Calculated properties

## Na3Sr2TaO6 [C2/m], at 300 K
r2SCAN results
lattice thermal conductivity within one 100 nm grain (a): 3.6 W/(m K)
lattice thermal conductivity within one 100 nm grain (b): 2.9 W/(m K)
lattice thermal conductivity within one 100 nm grain (c): 2.5 W/(m K)

## SnGe$_7$ [No. 215], at 600 K
r2SCAN results
median free path (heat carriers): 130 nm
median speed (heat carriers): 2.6 km/s
median lifetime (heat carriers): 49 ps